(100)-oriented ZnHg2Cd2S5 surface in I-4m2, tetragonal, 6.1 Å film by PBEsol → EA 4.36 eV
Na2GeO3 in Cm, monoclinic, neutral O self-interstitial, 36-atom cell by r2SCAN → largest atomic shift in the host crystal 0.604 Å